Ag(110) [Fm-3m]/BaTiO3(11-20) [R3m] interface; r²SCAN+rVV10 (remark: this method failed a lab check: work of separation); work of separation per unit area: 0.873 J/m2